Simulation summary

Crystal  Space group  System  Functional  Distance from the Ru atom to its nearest neighbour, O (charge -2) [Å]
MgAl2O4 spinel  Fd-3m  interstitial Ru  DD-RSH-CAM  2.06